First-principles data

Al<sub>8</sub>Cu<sub>4</sub>Y in I4/mmm, (110) surface plane, a half layer of YCu<sub>2</sub> termination above 2 Al by r²SCAN => electron work function 3.56 eV
CrRh2Te4 in C2/m, (100) surface, ending in Cr over 2 Te by r²SCAN => electron work function 3.64 eV